{"compound": "HfZr5FeAs2", "space_group": "Amm2", "method": "PET-OMat-S (machine-learned potential)", "bulk modulus [GPa]": 119}
{"compound": "Ca3RhIn3Ge2", "space_group": "P-62m", "method": "PBEsol", "bulk modulus [GPa]": 65}
{"compound": "LaPd3Ge", "space_group": "Imma", "method": "r2SCAN", "bulk modulus [GPa]": 100}
{"compound": "Ti4AuInC2", "space_group": "P-6m2", "method": "PBEsol", "bulk modulus [GPa]": 155}